Computed values

Formula & Space group & Case & Functional & Remark & ⁵⁷Fe isotropic HFC constant [MHz] & Anisotropic ⁵⁷Fe hyperfine coupling constant b (A∥ = a + 2b) [MHz] \\
\hline
monoclinic HfO2 & P21/c & Fe on Hf's site, charge +1, spin 5/2, about C1 symmetry, nucleus: Fe with 6 O at 1.80 to 2.21 Å, part of the defect and with the most spin & HSE06 hybrid DFT & transition-metal guests' couplings missed their lab check; the orbital term is left out, and may be large & -11.2 & 2.39 \\